amorphous indium zinc oxide with an atomic In:Zn ratio of 1:3, In atom (neighbours O at 2.03, 2.11, 2.15, 2.20 and 2.31 Å; H at 2.35 Å; nearest metal Zn at 2.85 Å; 2.35 Å from the defect) at interstitial H (charge 0; as H on metal; nearest metals Zn at 1.8 Å, Zn at 2.0 Å, In at 2.3 Å, In at 3.0 Å and Zn at 3.1 Å) | LAK on r²SCAN geometries (remark: a learned potential made the glass; the structure isn't a minimum in HSE06; this form is never the stable one in HSE06) | net s spin on the atom (in its PAW sphere): -0.003 electrons | net p spin on the atom (in its PAW sphere): -0.004 electrons | net d spin on the atom (in its PAW sphere): 0.003 electrons
substrate-free Hf0.5Zr0.5O2 film 8 cation layers thick, cut parallel to the (-101) plane of the monoclinic P21/c crystal, alternating Hf/Zr layers, 1 substitution(s) of 2 F for one O per 35 Å² cell on each side | r²SCAN+rVV10 (remark: not checked against measurements) | mean bond length of F bound to 1 cation (at the surface): 1.90 Å | mean Bader charge of F bound to 1 cation (at the surface): -0.68 e | mean bond length of F bound to 2 cations (at the surface): 2.17 Å | mean Bader charge of F bound to 2 cations (at the surface): -0.76 e | mean bond length of O bound to 3 cations (at the surface): 2.10 Å | mean Bader charge of O bound to 3 cations (at the surface): -1.30 e